First-principles data

O at the asymmetric 35.4° grain boundary (1 -4 1)/(-11 -4 5) (Σ27) in fcc Cu, lowest arrangement found, 2.46 solute atoms per nm² | RPBE (remark: not checked against measurements; the solute changed the boundary's structure; includes a gain of the host's own) | Ē_seg per solute atom from the most stable bulk Cu site, negative if bound: -1.16 eV